{"compound": "Pt₅Ag₄", "space_group": "I4/mmm", "method": "WC", "remark": "doubtful: it includes the strain energy of another functional's geometry", "enthalpy of formation [eV atom⁻¹]": 0.03}
{"compound": "Co3Pt5", "space_group": "Pmm2", "method": "MS0", "remark": "doubtful: it includes the strain energy of another functional's geometry", "enthalpy of formation [eV atom⁻¹]": -0.11}
{"compound": "Ca4Zn2N2BiSb", "space_group": "P4/mmm", "method": "DFT-r2SCAN", "enthalpy of formation [eV atom⁻¹]": -0.85}
{"compound": "In₂AlPAs₂", "space_group": "P3m1", "method": "DFT-r2SCAN", "enthalpy of formation [eV atom⁻¹]": -0.44}
{"compound": "C₅H₁₀N₁₀O₂", "space_group": "P1̄", "method": "HSE06+D3(BJ)", "enthalpy of formation [eV atom⁻¹]": 0.08}
{"compound": "Sn₄Pb₂S₃Te₃", "space_group": "P3m1", "method": "mBEEF", "remark": "doubtful: it includes the strain energy of another functional's geometry", "enthalpy of formation [eV atom⁻¹]": -0.32}
{"compound": "NpCl3", "space_group": "P63/m", "expt.": "formation enthalpy -904 kJ/mol (hexagonal, 298 K)", "method": "SevenNet-0+D3(BJ) (machine-learned potential)", "enthalpy of formation [eV atom⁻¹]": -1.80}
{"compound": "Ag₂HfWO₆", "space_group": "R3", "method": "DFT-HSE06", "enthalpy of formation [eV atom⁻¹]": -1.98}
{"compound": "Cu₂ZnSnSSe₃", "space_group": "P1", "method": "DFT-r2SCAN", "enthalpy of formation [eV atom⁻¹]": -0.50}
{"compound": "Mn₆Fe₃Co₂Ni", "space_group": "Cm", "system": "Cm site ordering, fraction of unlike pairs = 33%", "method": "MACE-MPA-0 (machine-learned potential)", "enthalpy of formation [eV atom⁻¹]": 0.03}
{"compound": "InHO", "space_group": "P-1", "method": "DFT (LDA)", "remark": "doubtful: it relaxed to a cell whose proportions differ from the given one's by over 8%", "enthalpy of formation [eV atom⁻¹]": -0.95}
{"compound": "La₂PtP₂", "space_group": "P6₃/mmc", "method": "SevenNet-l3i5 (machine-learned potential)", "enthalpy of formation [eV atom⁻¹]": -1.46}
{"compound": "Zn₂Sc₃AlO₈", "space_group": "R3̄m", "method": "SevenNet-l3i5+D3(BJ) (machine-learned potential)", "enthalpy of formation [eV atom⁻¹]": -2.87}
{"compound": "Ti₃Se₅", "space_group": "C2/c", "method": "MACE-MPA-0 (machine-learned potential)", "enthalpy of formation [eV atom⁻¹]": -1.11}
{"compound": "FeW₃", "space_group": "Fm3̄m", "method": "PET-OMat-S (machine-learned potential)", "enthalpy of formation [eV atom⁻¹]": 0.22}
{"compound": "Sr₂AgO₂Br", "space_group": "R3̄m", "method": "SevenNet-l3i5+D3(BJ) (machine-learned potential)", "enthalpy of formation [eV atom⁻¹]": -2.09}
{"compound": "PbZnTe₂", "space_group": "P3m1", "method": "MS2", "remark": "doubtful: it includes the strain energy of another functional's geometry", "enthalpy of formation [eV atom⁻¹]": -0.23}
{"compound": "Ni3Pt5Si4", "space_group": "C2", "method": "DFT-r2SCAN", "enthalpy of formation [eV atom⁻¹]": -0.63}
{"compound": "FeNi₉Zn₂", "space_group": "P4/mmm", "method": "PET-OMat-S (machine-learned potential)", "enthalpy of formation [eV atom⁻¹]": -0.11}
{"compound": "Mg₂Cd₅S₅Se₂", "space_group": "R3m", "method": "BEEF-vdW", "remark": "doubtful: it includes the strain energy of another functional's geometry", "enthalpy of formation [eV atom⁻¹]": -0.77}
{"compound": "CuOF", "space_group": "C2/m", "method": "rVV10", "enthalpy of formation [eV atom⁻¹]": -0.86}
{"compound": "SrCd2YTe4", "space_group": "Imma", "system": "Imma order with 46% unlike pairs", "method": "r2SCAN-L", "remark": "doubtful: it includes the strain energy of another functional's geometry", "enthalpy of formation [eV atom⁻¹]": -1.02}
{"compound": "WSnS₂Se₂", "space_group": "P6̄m2", "method": "DFT (LDA)", "enthalpy of formation [eV atom⁻¹]": -0.42}
{"compound": "Au2InBi2", "space_group": "P63/mmc", "method": "MS-B86bl", "enthalpy of formation [eV atom⁻¹]": -0.10}